Computed values

* a 6-layer stack of WS2 in AbA CaC AbA BcB CaC AbA stacking, sites lettered from the bottom, anions in capitals: DFT-LDA (remark: not checked against measurements) mean electrostatic potential at layer 2's atoms minus layer 1's (from the bottom) 90.8 mV, mean electrostatic potential at layer 3's atoms minus layer 2's (from the bottom) -78.3 mV, mean electrostatic potential at layer 4's atoms minus layer 3's (from the bottom) -78.5 mV, mean electrostatic potential at layer 5's atoms minus layer 4's (from the bottom) -78.7 mV, mean electrostatic potential at layer 6's atoms minus layer 5's (from the bottom) -91.5 mV
* CdMg3Te4 [#215], magnesium-site palladium, an ordered alloy, with the pure elements as reservoirs: HSE06 hybrid DFT (remark: a hybrid suits this metal reservoir poorly; not checked against measurements) formation energy with Fermi level in mid gap 2.54 eV, most stable charge with Fermi level in mid gap -1 e, formation energy with Fermi level at valence band top (charge +1) 2.27 eV, formation energy with Fermi level at valence band top (charge 0) 2.67 eV, formation energy with Fermi level at valence band top (charge -1) 3.92 eV, formation energy with Fermi level at valence band top (charge -2) 6.33 eV
* gaseous NH2Cl, name: chloroamine: binary-encounter-Bethe (BEB) theory on G0W0 levels//ωB97X-D3(BJ) (remark: not checked against measurements) total electron-impact ionization cross section at 12 eV 0.174 Å², total electron-impact ionization cross section at 15 eV 0.863 Å², total electron-impact ionization cross section at 20 eV 2.20 Å², total electron-impact ionization cross section at 30 eV 4.16 Å², total electron-impact ionization cross section at 50 eV 5.83 Å², total electron-impact ionization cross section at 70 eV 6.19 Å²
* polar orthorhombic (Pca21) HfO2 with Al on 6.25% of the cation sites, Gd on 6.25% of the cation sites and compensating vacancies on 3.12% of the O sites, stress-free, one quasi-random Hf28Al2Gd2O62 cell: r²SCAN+rVV10 (remark: not checked against measurements; the polar phase is strongly distorted) mean optical permittivity 4.59
* aqueous conversion of [TaO(C5H7O2)2(OH)] (distorted octahedral, singlet, ligand bound by 4 carbonyl O) to [TaO(C5H7O2)(C5H8O2)(OH)2] (octahedral, singlet, ligand bound by 3 carbonyl O, protonated at carbonyl O), balanced by liquid water; ligand, in any protonation state: acetylacetonate: ωB97M-V/SMD//B3LYP-D4 with no outer waters (remark: not checked against measurements) standard Gibbs energy change at 25 °C 26.2 kJ/mol
* aqueous cleavage of the Ge-Ge bond of Ge(GeH3)2(OH)-GeH3 (a cluster model of germanium) by acid hydrolysis with H3O⁺, 3 further explicit waters, etchant at 1 mol/L, direct path with no adduct: LC-ωPBE-D3(BJ)/SMD//B3LYP-D4 (remark: this method missed its lab check; probably too high, as the hydronium must stay beside the bond) Gibbs energy of the reactant complex relative to the separated reactants (25 °C) 14.3 kJ/mol, Gibbs energy of the transition state relative to the separated reactants (Ge-O forms, Ge-Ge breaks and H transfer, 25 °C) 179.9 kJ/mol, Gibbs energy of the product complex relative to the separated reactants (25 °C) 23.7 kJ/mol
* amorphous In2O3, O atom (neighbours In at 2.11 Å (which has 6 O), In at 2.13 Å (6 O), In at 2.20 Å (5 O), In at 2.35 Å (6 O); 2.3 Å from the defect) at an O vacancy (charge +2; the missing O was bonded to 4 In; nearest metals In at 2.1 Å, In at 2.3 Å, In at 2.6 Å, In at 2.7 Å and In at 3.3 Å): r2SCAN meta-GGA (remark: not checked against measurements; a learned potential made the glass; without the cell's charged background, about 0.2 eV higher per unit of positive charge; with the core hole its sign may differ) initial-state O 1s binding-energy shift (relative to its element's mean in the defect-free film) 0.38 eV, initial-state O 1s binding-energy shift (relative to the same atom without the defect) 0.66 eV
* amorphous phase of In-Ga-Zn-O with 2:1:1 cation stoichiometry, hydroxyl's O at interstitial H (charge -1; with two electrons trapped on metals): LAK on r²SCAN geometries (remark: such values missed their lab check; a learned potential made the glass; most sites may ionize in a larger cell; some sites aren't minima in HSE06; most sites include a lasting rearrangement of the glass; most sites are probably less stable than at charge +1) size of the quadrupole coupling C_Q of ¹⁷O (mean over 33 sites) 5.58 MHz, size of the quadrupole coupling C_Q of ¹⁷O (lowest of 33 sites) 2.18 MHz, size of the quadrupole coupling C_Q of ¹⁷O (highest of 33 sites) 7.27 MHz, scatter (1σ) of the size of the quadrupole coupling C_Q of ¹⁷O (over 33 sites) 1.05 MHz, size of the quadrupole coupling C_Q of ¹⁷O (mean over the 6 sites where it's bonded to 2 In and 1 Zn) 5.86 MHz
* near-interface carbon interstitial in SiO2/4H-SiC(1-100), 1.0 Å into the amorphous SiO2 from interface 1, bonded to 1 C + 1 O at charge +2, bonded to 1 O at charge -2: r2SCAN meta-GGA (remark: one site in one model; includes a wider rearrangement of the stack; its rebonding leaves an atom further out short of a bond; the same calculation in HSE06 missed its lab check) effective correlation energy U (charge +1) 1.92 eV, effective correlation energy U (charge 0) 1.18 eV, effective correlation energy U (charge -1) 0.66 eV
* gas-phase dissociative electron attachment e⁻ + SbCl2(OSiMe3) → SbCl2⁻ + OSiMe3: r²SCAN-D4//ωB97X-D3(BJ) (remark: not checked against measurements; a ground state's spin is unsure) thermochemical threshold energy at 0 K 1.95 eV
* gaseous Co(acac)(CO), name: (acetylacetonato)(carbonyl)cobalt: ωB97M-V//ωB97X-D3(BJ) (remark: spin-contaminated) change in the anion's energy on relaxing from the neutral's geometry -0.26 eV
* quartz (silicon(IV) oxide) [#154], zirconium–carbon defect pair (Zr_Si–C_Si), charge -1, spin 1/2, about C1 symmetry, nucleus: Si with 4 O at 1.61 to 1.63 Å, 2.57 Å from the atom with the most spin: HSE06 hybrid DFT (remark: a lower, rearranged state exists; the isotropic part lacks core polarization) principal ²⁹Si hyperfine value (smallest in size) -5.51 MHz, principal ²⁹Si hyperfine value (middle in size) -5.71 MHz, principal ²⁹Si hyperfine value (largest in size) -9.74 MHz
* Sc-doped m-Hf0.25Zr0.75O2 (P21/c), 12.5 cat% Sc, with 3.12% compensating O vacancies, stress-free, one quasi-random Zr21Hf7Sc4O62 cell: r²SCAN+rVV10 effective coordination number of Sc 6.2, mean bond length of Sc 2.124 Å, effective coordination number of Zr 6.6, mean bond length of Zr 2.135 Å, effective coordination number of Hf 6.5, mean bond length of Hf 2.117 Å
* Al3Pd2 [#164], free-standing 0.63 nm diameter [0001] nanowire, 10 atoms per repeat, as Al6Pd4: PBEsol on rescaled r²SCAN geometries density of states at the Fermi level (broadened, with the Fermi level inside its gap) 0.0129 states/(eV atom)
* reactant complex of the gas-phase abstraction Pt(CH3)2(cod) + O → Pt(cyclo[CH2CH2CHCHCH2CHCHCH])(CH3)2 + OH, triplet; cod: 1,5-cyclooctadiene: ωB97M-V//ωB97X-D3(BJ) (remark: not checked against measurements) enthalpy at 298 K relative to the separated reactants -73.9 kJ/mol
* HfO2(-111) (monoclinic, clean surface), N atom (in C8H24N4Ta; bonded to 2 C and Ta; N-C 1.46 Å, N-Ta 1.99 Å) of the adsorbed product of the step Ta(NMe2)5 → Ta(NMe2)4* + NMe2*, coverage 0.76 per nm²: HSE06 ΔSCF on r²SCAN+rVV10 geometries (remark: its lab check passed, but had no case like this; the product may have lower forms) core-level N 1s binding energy (from the vacuum level of the adsorbate-free surface, calibrated to one measured line) 403.85 eV
* Cu(C2H5)* → Cu(C2H4)* + H* on Al/Cu-terminated θ-CuAl2(101): optB88-vdW//rev-vdW-DF2 (remark: the same calculation in rev-vdW-DF2 missed its lab check) activation barrier from the adsorbed reactant 1.09 eV
* pre-abstraction complex for SnCl4 + SiCl3 → SnCl3 + SiCl4 (gas phase), doublet: PW6B95-D3(BJ)//ωB97X-D3(BJ) (remark: not checked against measurements) enthalpy at 298 K relative to the separated reactants -16.6 kJ/mol
* isolated Sb adatom on hydroxylated α-Al2O3(0001) with 15.3 bridging OH per nm², unreacted with the surface: rev-vdW-DF2 (remark: the same calculation in r2SCAN+rVV10 missed its lab check) binding energy against the free atom (positive if bound) 0.61 eV
* W(s) formation from W(C6H6)2(g) and 6 (CH3)2NNH2(g) with 6 CH3NCH2(g), 6 HCN(g) and 6 CH4(g) as by-products: RPBE//rev-vdW-DF2 (remark: this method missed its lab check, putting depositions too far uphill) electronic reaction energy -1.23 eV, reaction free energy with each gas at 1 bar (200 °C) -11.20 eV, reaction free energy with each gas at 1 bar (300 °C) -13.01 eV, reaction free energy with each gas at 1 bar (400 °C) -14.81 eV
* amorphous In-Ga-Zn oxide (In:Ga:Zn = 1:3:6), O atom (bonded to 4 Zn; 3.25 Å from the defect) at interstitial H (charge -1; as a hydroxyl; nearest metals Zn at 2.6 Å, Zn at 2.7 Å, Zn at 2.9 Å, Ga at 3.0 Å and In at 3.2 Å): r2SCAN meta-GGA (remark: not checked against measurements; a learned potential made the glass; it may ionize in a larger cell; metals trap two of the electrons, and in HSE06 such forms are almost never as stable as charge +1; without the cell's charged background, about 0.2 eV higher per unit of positive charge; with the core hole its sign may differ) initial-state O 1s binding-energy shift (relative to its element's mean in the defect-free film) 0.18 eV, initial-state O 1s binding-energy shift (relative to the same atom without the defect) 0.03 eV
* MgAl2O4 spinel [Fd-3m], Pd on Mg's site, with the pure elements as reservoirs: r²SCAN with HSE06 band edges (remark: not checked against measurements) formation energy with Fermi level in mid gap 7.45 eV, most stable charge with Fermi level in mid gap 0.00 e
* V_O + N near the interface of o-Hf0.5Zr0.5O2(100) on amorphous Al2O3, 0.0 Å into the amorphous Al2O3 from interface 1: r2SCAN meta-GGA (remark: one site in one model; shallow levels aren't counted; includes a wider rearrangement of the stack; a more oxidized form may be more stable; its depth differs with its charge) stable charge with the Fermi level at the VBM of orthorhombic Hf0.5Zr0.5O2 5 e, stable charge with the Fermi level at the CBM of orthorhombic Hf0.5Zr0.5O2 -1 e
* bare β-Ga2O3(010), surface Ga atom (bonded to 5 O, and to O of the adsorbate; 1.6 Å below the adsorbate-free surface's top heavy atom) beside intact adsorbed acetic acid, coverage 0.73 per nm²: HSE06 ΔSCF on r²SCAN+rVV10 geometries (remark: its lab check passed, but had no case like this; the surface is metastable, as it has a lower form; its calibration, in a metal, may not carry over; at best metastable, as a reacted form is lower; a bond of the surface opens) core-level Ga 2p3/2 binding energy (from the vacuum level of the adsorbate-free surface, calibrated to one measured line) 1123.26 eV
* wurtzite ZnO, clean (10-10) surface, ordered monolayer of the phosphonic acid C11H25O3P (R-PO(OH)2 → RPO3H* + H*, R = undecyl, H* on a surface anion), 3.98 molecules per nm², 2 per cell: optB88-vdW on rev-vdW-DF2 geometries (remark: this kind of calculation missed its lab check; such changes were mostly too negative; a proton has passed between the heads, so the equation gives their average form) change in work function on coating (the step in the vacuum level, with no band bending) -0.27 eV
* diamond cubic elemental silicon, tellurium–gold defect pair (Te_Si–Au_Si), charge 0, spin 1/2, about Cs symmetry, nucleus: Si with 4 Si at 2.36 to 2.37 Å, 5.9 Å from the atom with the most spin, mean of 2 alike: r²SCAN on HSE06 geometries net spin on the atom (in its Voronoi cell) 0.036 electrons
* aqueous conversion of [Ru(C3H3O4)(H2O)4]⁺ (octahedral, singlet, ligand bound by 2 carboxyl O, protonated at carboxyl O) to [Ru(C3H3O4)(H2O)5]⁺ (octahedral, singlet, ligand bound by 1 carboxyl O, protonated at carboxyl O), balanced by liquid water; ligand, in any protonation state: malonate: ωB97M-V/SMD//B3LYP-D4 with 12 explicit outer waters and a learned potential's vibrations (remark: not checked against measurements; unsure by about 10 kJ/mol) standard Gibbs energy change at 25 °C 13.0 kJ/mol
* bare InAs (110) substrate, surface In atom (bonded to 3 As, and to N of the adsorbate; 0.3 Å below the adsorbate-free surface's top heavy atom; one of 2 alike) beside the adsorbed product of the step N2H4 → NHNH2* + H* (N2H4 dissociates at a bond to H), coverage 0.64 per nm²: PBEsol ΔSCF on r²SCAN+rVV10 geometries (remark: its lab check passed, but had no case like this; its calibration, in a metal, may not carry over; the product may have lower forms) core-level In 3d5/2 binding energy (from the vacuum level of the adsorbate-free surface, calibrated to one measured line) 448.88 eV
* amorphous phase of In-Ga-Zn-O with 1:4:1 cation stoichiometry, O atom (bonded to 3 Ga; to 3 Ga and 1 Zn without the defect; 1.74 Å from the defect) at interstitial H (charge +1; as a hydroxyl; nearest metals Zn at 2.5 Å, Ga at 2.6 Å, In at 2.6 Å, Ga at 2.8 Å and Ga at 2.8 Å): r2SCAN meta-GGA (remark: not checked against measurements; a learned potential made the glass; includes a lasting rearrangement of the glass; without the cell's charged background, about 0.2 eV higher per unit of positive charge; with the core hole its sign may differ) initial-state O 1s binding-energy shift (relative to its element's mean in the defect-free film) -0.09 eV, initial-state O 1s binding-energy shift (relative to the same atom without the defect) -0.43 eV
* a-In-Zn-O (cation ratio In:Zn = 5:1), O atom (bonded to 4 In; 3.72 Å from the defect) at an O vacancy (charge 0; the missing O was bonded to 3 In and 1 Zn; nearest metals In at 2.0 Å, In at 2.2 Å, In at 2.5 Å, Zn at 3.3 Å and In at 3.5 Å): HSE06 on r²SCAN geometries (remark: such values missed their lab check; a learned potential made the glass; it may ionize in a larger cell) quadrupole coupling C_Q of ¹⁷O -2.32 MHz
* beta-trisilicon tetranitride, vacancy–carbon defect pair (V_N–C_N), on the N site with 3 Si neighbours at a mean 1.73 Å and the N site with 3 Si neighbours at a mean 1.74 Å, net spin 0 μB at charge 0 and 1 μB at charge -1: r2SCAN meta-GGA (remark: from an extrapolated curve; such barriers missed their lab check, and real ones can be far lower) classical capture barrier from the configuration-coordinate curves (electron capture at charge 0) 0.08 eV
* Ni atom dissolved interstitially in amorphous AlN, charge +2, Fermi level at mid-gap, mean over cells' lowest sites: HSE06 on r²SCAN geometries (remark: not checked against measurements; a learned potential made the glass) solution energy (against a free Ni atom) -1.91 eV